ordered Mg0.25Zn0.75O (space group Cm), substitutional Ga impurity at the Zn site (site 1 of 3), -2.4% (11-20) epitaxial strain, dopant fraction 1/12; DFT (PBEsol); a 5.488 Å; b lattice parameter 3.355 Å; lattice parameter c 10.10 Å; average distance from the dopant site to its 4 nearest neighbors 1.882 Å; atomic volume change ΔΩ/Ω0 0.527 %
tetragonal tin monophosphide, (110) surface plane, 10.8 Å thick film; WC (remark: doubtful); near-Fermi-level density of states (DOS, window half-width ≈ 0.2 eV) 0.491 states/eV per atom
CoNi2Si6 (space group I4/mmm), (100) surface plane, 3.8 Å thick film; DFT (PBE); surface energy 1.42 J m-2
ordered Hf0.25Zr0.5Ti0.25Si (space group Pm); DFT (PBE); near-Fermi-level density of states (DOS, window half-width ≈ 0.4 eV) 0.353 states/eV per atom
WSSe (space group R3m), 2D sheet, 4-layer slab; PBE+D3(BJ); cleavage energy 0.67 J m-2
TiWSi4 (space group Amm2), (010) surface plane, 8.4 Å thick film; RPBE; calculated electronic band gap 0.00 eV
BiSbSeSTe (space group Cm); PBE+D3 (remark: doubtful: it includes the strain energy of another functional's geometry); alloy formation enthalpy from the R3m parent compounds BiSbSe2Te and BiSbS2Te 4.193 meV atom⁻¹
CsCl-type iron monoaluminide, (110) surface plane, 8.2 Å thick film; DFT (PBEsol) (remark: doubtful: it includes the strain energy of another functional's geometry); surface energy 2.26 J m-2
CuPt-ordered In0.5Ga0.5Sb, (11-20) surface plane, 8.9 Å thick film; DFT (PBE) (remark: doubtful: it includes the strain energy of another functional's geometry); surface energy 0.38 J m-2
CoAsP (space group P21); PET-OMat-S (machine-learned potential) (remark: without LO-TO splitting); highest phonon wavenumber at q = 0 (without LO–TO splitting) 408 cm-1
NiAs-type SnCu (space group P63/mmc), (10-10) surface plane, 3.6 Å thick film; DFT-LDA (remark: doubtful: it includes the strain energy of another functional's geometry); surface energy 0.98 J m-2
trigonal barium disilicide (space group P-3m1), (11-20) surface plane, 6.1 Å thick film; DFT (PBE); calculated electronic band gap 0.00 eV [experiment: bulk BaSi2 (Pnma): band gap 1.3 eV]